Computed values

Formula  Symmetry  Theory  Remark  Result
MgHg2Te3  Imm2  PBEsol+D3(BJ)  -  mh* (harmonic average over directions) 0.118 m₀; G_VRH 10.87 GPa; Young's modulus E in the Hill approximation 30.32 GPa; ν (Hill average) 0.394; longitudinal wave velocity of the polycrystalline aggregate 3.044 km/s
manganese hafnium fluoride (MnHfF6)  R-3, #148  r2SCAN  doubtful  mh* (harmonic average over directions) 1.910 m₀